| Compound | Space group | Case | Theory | Remark | Result |
|---|---|---|---|---|---|
| Si | #227 | decohesion at a (111) layer of arsenic atoms substituting for silicon, 1.95 As atoms/nm² (1 per 4 primitive surface cells), charge-neutral supercell, cleaved between atomic layers 2.36 Å apart | HSE06 on r2SCAN geometries | not checked against measurements; may depend on the slab's thickness; less certain, as the guest may lift the face's reconstruction | change in the relaxed work of separation per As atom (its segregation energy from the crystal to the new surface, negative if it embrittles) -1.70 eV; relative change in the relaxed work of separation (from the pure crystal's) -17.4 %; relaxed work of separation (both faces together) 2.53 J/m² |
| aluminum nitride (AlN) | #186 | decohesion at a (101̄0) layer of arsenic atoms substituting for nitrogen, wurtzite-type, 1 As per 4 planar primitive cells (1.62 at./nm²), electrically neutral cell, fracture through the 1.79 Å gap between atomic planes, Al and N in the outermost layer of each face | PBEsol on rescaled r2SCAN geometries | not checked against measurements; may depend on the slab's thickness | change in the relaxed work of separation per As atom (its segregation energy from the crystal to the new surface, negative if it embrittles) -3.71 eV; relative change in the relaxed work of separation (from the pure crystal's) -20.4 %; relaxed work of separation (both faces together) 3.73 J/m² |
| Al | #225 | decohesion at a (111) layer of arsenic atoms substituting for aluminum, 3.63 As atoms/nm² (1 per 4 primitive surface cells), charge-neutral supercell, cleaved between atomic layers 2.30 Å apart | RPBE on rescaled r2SCAN geometries | the same calculation in r2SCAN missed its lab check | change in the relaxed work of separation per As atom (its segregation energy from the crystal to the new surface, negative if it embrittles) -0.80 eV; relative change in the relaxed work of separation (from the pure crystal's) -29.5 % |